α-cristobalite SiO₂(101) with a single-silanol density of 4.9 nm⁻², band of the rock of CH3 bonded to Si (2 modes per cell) at the reacting site after the step O-H* + SiMe2(NMe2)2 → O-SiMe(NMe2)2* + CH4, in-plane cell area of 1.6 nm² by rev-vdW-DF2 (remark: not checked against measurements; the product may have lower forms) → integrated IR absorption intensity per cell, polarised along the surface normal 19 km/mol
Si(001)-(2×1) surface terminated with hydrogen except at the reaction site, band of the symmetric Sn-H stretch of SnH3 bonded to Ge (one mode per cell) at the reacting site after the step SnH4(g) → SnH3* + H* (at the two atoms of one dimer (bare Ge and bare Ge)), in-plane cell area of 2.4 nm² by r2SCAN+rVV10 (remark: not checked against measurements; this method's intensities are noisy on Si and Ge, and weak ones by twofold or more; the product may have lower forms) → integrated IR absorption intensity per cell, polarised along the surface normal 49 km/mol